Within TPSS, Pt$_{4}$Al$_{3}$Sn$_{5}$ (space group P-43m, cubic) (remark: doubtful: it includes the strain energy of another functional's geometry) is found to have an energy of mixing from PtSn2 and PtAl2 in the Fm-3m structure of 3.231 meV/atom.